Simulation summary

- MgAgAs-type LuNiSb (110) surface, 4.4 Å thick film: DFT (PBEsol) surface formation energy 1.43 J m⁻²
- Al3 As5 In3 P1 in Cm, No. 8: DFT (PBEsol) average volume per atom 24.9 A^3/atom
- HfO2 in P42/nmc, (100) surface, 5.3 Å film: DFT-LDA electron affinity 2.48 eV; vs experiment: HfO2 (phase not stated): electron affinity 2.7 eV
- IrCo2Ag in Pmmm, (110) surface, 6.4 Å film: DFT (PBEsol) nearest-neighbor distance averaged over all atoms 2.505 Å, film thickness t from the outermost nuclear positions 4.648 Å, smallest interatomic separation 2.381 Å
- ordered Ta0.5Nb0.5Mo2P3 in Cm, No. 8, Sb dopant on a P site (Sb_P) (site 2 of 3), sublattice concentration 1/12: r²SCAN+rVV10 (remark: doubtful: it includes the strain energy of another functional's geometry) substitution energy E_sub 2.65 eV
- barium thorium telluride BaThTe4 in C2/m, No. 12: r²SCAN+D4 theoretical band gap E_g 0.00 eV
- Au-In compound Au3In in I4/mmm, No. 139, (100) facet, 4.1 Å thick film: DFT (PBEsol) nearest-neighbor distance averaged over all atoms 2.806 Å, film thickness t from the outermost nuclear positions 2.562 Å, smallest interatomic separation 2.780 Å
- C in Fd-3m, (111) surface, 16.5 Å film, hydrogen-capped: DFT (PBEsol) electron affinity 0.82 eV
- GaB3N3As in Cm: DFT-LDA conduction-band effective mass 0.73 mₑ
- ordered AlP0.6As0.4 in R3m, No. 160: HSEsol theoretical min. direct gap 2.963 eV
- Ni3In2Bi2 in C2/m, (001) surface, 15.6 Å film: SevenNet-l3i5 (machine-learned potential) surface formation energy 0.54 J m⁻²
- ordered Sn0.5Si0.5O2 in I-4, No. 82, Ag dopant on a Si site (Ag_Si), sublattice concentration 1/5: r2SCAN meta-GGA total magnetization of the cell 1 μB, largest on-site spin moment 0.173 μB
- ZnSnSb2 in I-42d, (110) surface, 4.4 Å film: AM05 ionization potential 4.70 eV
- lithium aluminum gallium oxide Li3Al2GaO6 in P31m, No. 157: PW91 theoretical band gap E_g 1.27 eV
- ordered Na0.5Li0.5TaO3 in R3, No. 146, W dopant on a Ta site (W_Ta) (site 2 of 2), sublattice concentration 1/8: DFT (PBEsol) (remark: doubtful) total magnetization of the cell 0.331 μB, largest on-site spin moment 0.160 μB
- cubic Laves phase CaAl2, Ge dopant on an Al site (Ge_Al), sublattice concentration 1/16: r2SCAN meta-GGA length of lattice vector a 7.971 Å, avg. dopant–NN distance (6 neighbors) 2.857 Å, volume change per atom -0.563 %
- ordered Mg0.25Cd0.25Zn0.5O in I-42m, No. 121: DFT (PBEsol) average volume per atom 12.8 A^3/atom
- rock-salt zirconium nitride in Fm-3m, No. 225, C dopant on a N site (C_N), 12.5% C doping: r2SCAN meta-GGA DOS within ~0.4 eV of E_F 0.305 states/eV per atom
- ordered LiIn0.5Ga0.5O2 in P-3m1, No. 164: PBE+D3 ΔE_f -1.73 eV atom⁻¹
- beta-PbO in Pbcm, Sb substituting for Pb, 1 in 16: r²SCAN+rVV10 substitution energy E_sub 0.93 eV
- Bi1 Sb1 Te3 in Cm, No. 8: DFT-LDA (remark: doubtful: it includes the strain energy of another functional's geometry) ΔE_f -0.16 eV atom⁻¹
- gallium aluminum arsenide Ga2AlAs3 in Cm, No. 8, neutral antisite As on the Ga sublattice (As_Ga), 30-atom supercell, elemental reference states: DFT-LDA (remark: doubtful: it includes the strain energy of another functional's geometry) defect formation enthalpy ΔH_f 1.63 eV
- scandium copper indium oxide ScCu3In2O6 in C2/m, No. 12: MACE-MPA-0 (machine-learned potential) ΔE_f -1.67 eV atom⁻¹
- spinel cadmium orthosilicate: DFT (PBEsol) average volume per atom 11.8 A^3/atom
- CoNiSi4 in P4/mmm, (101) surface, 9.3 Å film: PW91 (remark: doubtful: it includes the strain energy of another functional's geometry) surface formation energy 1.29 J m⁻²
- MgTe in F-43m, (110) surface, 6.9 Å film: rSCAN electron affinity 3.33 eV
- ordered Hf0.5Zr0.5C (11-20) surface in R-3m, No. 166, 9.8 Å thick film: DFT (PBE) DOS within ~0.2 eV of E_F 0.330 states/eV per atom
- MoSe2, sheet: DFT (PBE) electron affinity 3.86 eV
- La2ScAlO6 in R-3: MACE-MPA-0+D3(BJ) (machine-learned potential) Debye temperature (elastic) 521.6 K
- zirconium molybdenum nitride ZrMoN2 in P-6m2, No. 187, (11-20) facet, 7.3 Å thick film: DFT (PBE) (remark: doubtful: it includes the strain energy of another functional's geometry) surface formation energy 2.05 J m⁻²
- manganese vanadium phosphide MnVP2 in Pmn2_1, No. 31: PET-OMat-S (machine-learned potential) average volume per atom 12.8 A^3/atom
- strontium copper phosphide SrCuP in P6_3/mmc, No. 194, (11-20) facet, 6.2 Å thick film: r2SCAN meta-GGA (remark: doubtful: it includes the strain energy of another functional's geometry) surface formation energy 1.06 J m⁻²